| crystal | symmetry | case | functional | remark | result |
|---|---|---|---|---|---|
| C* adlayer on C54-TiSi2(131) (Si/Ti termination, a < b < c) | - | supercell area of 1.11 nm² | rev-vdW-DF2 | the surface itself rearranges; at best metastable in rev-vdW-DF2 | work function (11.8 per nm²) 4.96 eV; mean Bader charge per adsorbate (11.8 per nm²) -2.26 e |
| surface scission of the Al–CH3CH(CH2)CH3 bond, Al(CH3CH(CH2)CH3)* → Al* + CH3CH(CH2)CH3*, on RhAl(110) with mixed Al/Rh termination | - | - | r2SCAN+rVV10//rev-vdW-DF2 | the same calculation in rev-vdW-DF2 missed its lab check | activation barrier from the adsorbed reactant 1.47 eV |
| the aqueous cleavage of the Ge-Ge bond of Ge(GeH3)(OH)2-GeH3 (a cluster model of germanium) by water | - | 3 further explicit waters, in pure water, an alternative to the lowest path found, direct path with no adduct | LC-ωPBE-D3(BJ)/SMD//B3LYP-D4 | this method missed its lab check; ωB97M-V's barriers for Ge and SiGe are far above those from measured etch rates | Gibbs energy barrier at 25 °C (largest rise from the reactants or any minimum reached first) 152.4 kJ/mol |
| zinc-blende GaAs | F-43m | N on As's site, charge 0, Td symmetry, local vibrational mode: the only one, 3-fold degenerate | r2SCAN | - | share of the mode's kinetic energy (on the defect's N) 0.94 |
| Sn_i in CDO (SiCOH), CH3/Si = 2/3 | - | charge q = +2, EF − E_VBM = Eg/2, mean of the per-cell minimum-energy sites | r2SCAN | not checked against measurements; the glass is a bond-switching model | solution energy (against bulk Sn) 3.75 eV; solution energy (against a free Sn atom) 0.63 eV |
| lone Ru adatom on the Ag-alloyed Cu(111) surface, with Ag in 25% of top-layer sites | - | - | transition-state theory on RPBE with r2SCAN+rVV10's prefactor | not checked against measurements; the added element's arrangement is assumed; the prefactor is assumed, and may be tenfold off | rate per path of exchange with a surface atom (25 °C) 0.36 s⁻¹; rate per path of exchange with a surface atom (100 °C) 140 s⁻¹; rate per path of exchange with a surface atom (250 °C) 130000 s⁻¹; rate per path of exchange with a surface atom (400 °C) 5.5e+06 s⁻¹ |
| the transition state for diffusion of H into the Ru(0001) surface | - | 1.7 H atoms/nm², between its most stable site on the surface and that up to 2.15 Å deep | rev-vdW-DF2 | - | height of H above the clean surface's top atoms -0.39 Å; distance from H to the nearest Ru 1.74 Å; Bader charge of H -0.20 e |
| fourth transition state in the aqueous cleavage of the Si-N bond of Si(NH2)3-N(SiH3)2 (a cluster model of silicon nitride) by H2SO4 | - | 3 further explicit waters, etchant at 1 mol/L, its parts already together, associative path; at this point: Si-O forms | ωB97M-V/SMD//B3LYP-D4 | - | Si-N Wiberg bond order (bond to the leaving group) 0.74; intrinsic atomic orbital charge on the central Si 1.76 e; intrinsic atomic orbital charge on the leaving N -1.32 e; Si-O Wiberg bond order (forming bond) 0.06 |